{"compound": "HgF2·H2O", "space_group": "Pcca", "method": "G₀W₀@r2SCAN", "theoretical G0W0 band gap [eV]": 3.79}
{"compound": "Br1 F2 In1", "space_group": "C222₁, #20", "method": "G₀W₀@r2SCAN", "theoretical G0W0 band gap [eV]": 4.13}
{"compound": "La1 Nb3 O9", "space_group": "P6₃/m, #176", "method": "G₀W₀@r2SCAN", "theoretical G0W0 band gap [eV]": 6.08, "experiment": "La1 Nb3 O9 (perovskite): band gap 3.22 eV"}
{"compound": "As2 S6 Sr3", "space_group": "P2₁/c, #14", "method": "G₀W₀@r2SCAN", "theoretical G0W0 band gap [eV]": 3.20}
{"compound": "zinc-blende beryllium polonide", "method": "G₀W₀@r2SCAN", "theoretical G0W0 band gap [eV]": 2.64}
{"compound": "Ba2 Be1 N2 O2 Si1", "space_group": "C2/m, #12", "method": "G₀W₀@r2SCAN", "theoretical G0W0 band gap [eV]": 4.66}
{"compound": "F7 Ga1 Pb1", "space_group": "P2₁, #4", "system": "atoms: as cut", "method": "G₀W₀@r2SCAN", "theoretical G0W0 band gap [eV]": 4.78}
{"compound": "gallium monoxide", "space_group": "P6̄m2, #187", "method": "G₀W₀@r2SCAN", "theoretical G0W0 band gap [eV]": 2.58}
{"compound": "Al1 N1 O6 Si2 Sr2", "space_group": "P4̄2₁m, #113", "method": "G₀W₀@r2SCAN", "theoretical G0W0 band gap [eV]": 6.76}
{"compound": "BaSrO2", "space_group": "R-3m", "method": "G₀W₀@r2SCAN", "theoretical G0W0 band gap [eV]": 4.63}
{"compound": "Ge1 S3 Si1", "space_group": "P1̄, #2", "method": "G₀W₀@r2SCAN", "theoretical G0W0 band gap [eV]": 2.44}
{"compound": "F4 Ge11 Se20", "space_group": "P4̄, #81", "method": "G₀W₀@r2SCAN", "theoretical G0W0 band gap [eV]": 2.93}
{"compound": "KNa2In(PO4)2", "space_group": "P-3", "method": "G₀W₀@r2SCAN", "theoretical G0W0 band gap [eV]": 7.27}
{"compound": "Mg3 N4 W1", "space_group": "Pmn2₁, #31", "method": "G₀W₀@r2SCAN", "theoretical G0W0 band gap [eV]": 5.31}